Simulation summary

reaction AlH3(N(CH3)3)* → AlH2(N(CH3)3)* + H* on Al/Sc-terminated Al3Sc(111) precovered with 3.0 (Cp) per nm², simulation cell of 2.03 nm² in the surface plane
functional: optB88-vdW//rev-vdW-DF2
remark: the same calculation in rev-vdW-DF2 missed its lab check on clean surfaces' barriers; the surface itself rearranges; may include a further rebuilding of the surface; no saddle, as the path falls straight to the products
barrier along the proposed path, relative to the adsorbed reactant: 0.08 eV
apparent barrier along the proposed path, referenced to the gas-phase reactant: -1.31 eV

the reaction Al(C2H5)3* → Al(C2H5)2* + C2H5* on Al-terminated θ-CuAl2(001) precovered with 1.1 iPr-amd per nm², 1.83 nm² cell, iPr-amd: N,N'-diisopropylacetamidinate
functional: rev-vdW-DF2
remark: this method missed its lab check on clean surfaces' barriers; the surface itself rearranges; the layer rearranges into a higher form than its reference, and a lower one may exist; no saddle was found on the path
barrier along the proposed path, relative to the adsorbed reactant: 0.10 eV